First-principles data

An O vacancy with one H 3.0 Å away (charge 0; as H on metal; the missing O was bonded to 1 In, 1 Ga and 1 Zn; the metals nearest to the vacant site are Zn at 1.7 Å, In at 2.1 Å, Ga at 2.5 Å, Zn at 3.2 Å and Zn at 3.5 Å) in a-InGaZnO$_{4}$ cooled at a rate of 270 × 10¹² K/s was studied in HSE06 on r2SCAN geometries (remark: not checked against measurements; a learned potential made the glass; this form is never the stable one in HSE06), where its rms width of the whole ESR spectrum from In, Ga and H hyperfine coupling equals 123.0 mT, its second-moment width √M$_{2}$ of the full In, Ga and H ESR hyperfine envelope omitting the nucleus with the largest share of M$_{2}$ equals 9.8 mT and its effective fraction of the ~170-atom cell over which the spin is delocalised (participation ratio) equals 0.041.
An O atom (of a hydroxyl; neighbours Ga at 1.99 Å (which has 5 O), Ga at 2.04 Å (6 O); H at 0.984 Å; 0.98 Å from the defect) at interstitial H (charge -1; as a hydroxyl; nearest metals Zn at 2.4 Å, Ga at 2.4 Å, Ga at 2.5 Å, Ga at 2.7 Å and In at 2.9 Å) in amorphous InGaZnO_x (In/Ga/Zn molar ratio 3/2/1) was studied in r2SCAN (remark: such values missed their lab check; a learned potential made the glass; metals trap two of the electrons, and in HSE06 such forms are almost never as stable as charge +1; includes a lasting rearrangement of the glass), where its oxygen-17 quadrupolar coupling C_Q equals -5.52 MHz and its asymmetry η$_{Q}$ of the quadrupole coupling tensor equals 0.51.